According to DD-PBE0 on HSE06 geometries, interstitial N in c-Si (charge 0, spin 1/2, about Cs symmetry, nucleus: Si with 4 Si at 2.29 to 2.36 Å, 2.29 Å from the atom with the most spin, mean of 2 alike) has an integrated spin magnetization in the atom's Voronoi volume of 0.028 electrons.